Simulation summary

Formula  Symmetry  Case  Method  Remark  Result
isolated neutral Ru–Au atom pair  -  lowest-energy electronic state found  scalar-relativistic r²SCAN  -  energy gap between the two lowest electronic configurations found at 2 Å 0.05 eV; energy gap between the two lowest electronic configurations found at 2.2 Å 0.09 eV; energy gap between the two lowest electronic configurations found at 2.4 Å 0.10 eV
P_Co in CoAl(110) (Al/Co-terminated, site depth 4.1 Å)  -  -  rev-vdW-DF2  this method missed its lab check on pure metals  reaction energy for substituting P for Co, consuming PH$_{3}$(g) and releasing 3/2 H$_{2}$(g) and ferromagnetic Co(s) 2.07 eV
reaction Ir(acac)(CO)2* → Ir(acac)(CO)* + CO* on Si-terminated IrSi(011) (axes b < a < c)  -  acac: acetylacetonate  harmonic transition-state theory on RPBE//rev-vdW-DF2  the saddle has no imaginary mode on a rigid slab  lg(k$_{fwd}$/s⁻¹) at 200 °C 12.1; lg(k$_{fwd}$/s⁻¹) at 300 °C 12.3; lg(k$_{fwd}$/s⁻¹) at 400 °C 12.4; log₁₀(k_−1/s⁻¹), reverse step, per site with θ = 1 for each reacting adsorbate, T = 300 °C 6.9; log₁₀ of the surface reaction probability per collision from the gas phase at 300 °C -1.0
chlorine adatom on a free-standing trigonal-prismatic (2H) MoTe$_{2}$ monolayer  -  -  r²SCAN+rVV10  -  stable charge state at midgap Fermi level -1 e
Si(100)-(2×1):H,OH with one of each on every dimer and all OH along the same edge of the row  -  F atom (bonded to Si of the surface) of reacted hexafluorobutadiene (split into C4F5 (on Si) and F (on Si)), at a coverage of 0.85/nm²  PBEsol ΔSCF on r²SCAN+rVV10 geometries  its lab check passed, but had no case like this; other products may be lower  F 1s XPS peak position on a binding-energy scale zeroed at the adsorbate-free surface's vacuum level and calibrated with one measured line 690.08 eV
Pca2_1 Hf$_{0.5}$Zr$_{0.5}$O$_{2}$:(Ga,Sc) with 6.25% Ga and 6.25% Sc on the cation sublattice and 3.12% charge-compensating V_O on the O sublattice  -  zero pressure, one Hf$_{14}$Zr$_{14}$Ga$_{2}$Sc$_{2}$O$_{62}$ SQS  DFT (LDA)  not checked against measurements; a more distorted form of the stress-free polar phase is lower  ε$_{∞}$ (mean) 5.21
gas-phase reaction [Ge(OiPr)2]2 → 2 Ge(OiPr)2  -  -  a collision-limit estimate on ωB97M(2)//PBE0-D3(BJ)  not checked against measurements; at the collision or kT/h limit  upper-limit estimate of log10(k$_{∞}$ / s⁻¹) at T = 400 °C 13.1
rutile titanium(IV) oxide  -  substitutional Ni on the Ti site, Δμ$_{i}$ = 0 for all elements, relative to the elemental phases  rev-vdW-DF2 with HSE06 band edges  not checked against measurements  energy of defect formation with the Fermi level at the gap centre 7.24 eV; most stable charge state with the Fermi level at midgap -2 e
a-In-Ga-O (cation ratio In:Ga = 3:1)  -  In atom (bonded to 6 O; 2.88 Å from the defect) at an O vacancy holding two H (charge 0; as two H on metals; the missing O was bonded to 2 In and 2 Ga; nearest metals Ga at 2.1 Å, In at 2.1 Å, Ga at 2.2 Å, In at 2.5 Å and Ga at 3.3 Å)  DFT (r2SCAN)  not checked against measurements; a learned potential made the glass; with the core hole its sign may differ  initial-state In 1s core-level shift (CLS) from the mean In binding energy in the defect-free film -0.17 eV; initial-state In 1s core-level shift (CLS) from the same atom's binding energy in the pristine structure 0.18 eV
Al–N bond cleavage in Al(OH)$_{2}$(H$_{2}$O)-NHAl(OH)$_{2}$(H$_{2}$O) (AlN cluster model) by HF$_{2}$⁻ and NH$_{4}$⁺ in aqueous solution  -  reactants plus 3 explicit H2O, preformed etchant complex conc. 1 M, incoming group attaches to the metal first  LC-ωPBE-D3(BJ)/SMD//B3LYP-D4  this method missed its lab check; the metal has fewer neighbors than in many solids, so may react far more easily than its film; the metal may hold too few waters; ωB97M-V's barriers on metals are below measured ones; forms with a further bridge, which can be much lower, were left out  Gibbs free energy barrier at 25 °C (largest rise from the reactants or any preceding minimum) 43.8 kJ/mol; log10 k (Eyring, per bond, k in s⁻¹, 25 °C, 1 M preassociated etchant) 5.1
otherwise bare amorphous HfO$_{2}$ slab carrying 10.0 adsorbed HBr per nm²  -  periodic surface cell, 1.20 nm² in area  r²SCAN+rVV10  a rebuilt layer, which a real surface needn't reach; from a provisional projection; one patch of a glass that a learned potential made  average O-Hf back-bond ICOHP before surface modification (bonds that stay intact, surface O that receives 1 added H) -5.48 eV; bond-averaged ICOHP for intact back bonds from surface O with 1 added H to neighboring Hf, after modification -3.62 eV
Cu native-oxide surrogate, Cu$_{2}$O(100) with 5.6 bridging OH per square nanometer  -  reaction O-H* + WF6 → O-WF5* + HF, 1.43 nm² of surface per supercell  r²SCAN+rVV10  this method missed its lab check on barriers  energy barrier with respect to the adsorbed state 0.63 eV; transition-state energy relative to the separated reactants -0.20 eV
amorphous phase of In-Ga-Zn-O with 4:1:1 cation stoichiometry  -  O atom (bonded to 2 In and 1 Ga at 1.79 to 2.10 Å), quenched, defect-free, sample ID 2  DFT (r2SCAN)  such values missed their lab check; a learned potential made the glass  ¹⁷O QCC (C_Q) 5.38 MHz; electric field gradient asymmetry parameter 0.41
tantalum(III) nitride  P$\bar{6}$m2  suspended 1.14 nm diameter [2$\bar{1}$$\bar{1}$0]-oriented nanowire, wire stoichiometry Ta$_{14}$N$_{14}$, 28 atoms in the 1D unit cell  RPBE on rescaled r²SCAN geometries  this method missed its lab check on elements' work functions  Φ 4.36 eV
bare W(100)  -  one impact of a neutral 15 eV He atom, incident along the normal, on a line that passes 1.16 Å from W at the top and 1.63 Å from W at the top, slab at 0 K, depths below the host's highest atom, negative above it  r²SCAN molecular dynamics  one trajectory, not a mean  ΔPE at 0.5 fs 0.04 eV; ΔPE at 2.9 fs 0.17 eV; ΔPE at 5.3 fs 0.50 eV; ΔPE at 7.8 fs 1.50 eV; ΔPE at 10.5 fs 5.73 eV; ΔPE at 13.9 fs 8.94 eV
gas-phase dissociative attachment (e + Cu(CO) → CO + Cu⁻)  -  -  PBE0-D3(BJ)//ωB97X-D3(BJ)  not checked against measurements  thermochemical threshold E$_{th}$(0 K) -0.55 eV